Computed values

RPBE run on Ti diffusion in bulk hcp Ru (remark: the same calculation in r2SCAN missed its lab check) finished: migration barrier of the pair of substitutional Ti and a vacancy on Ru sites = 2.13 eV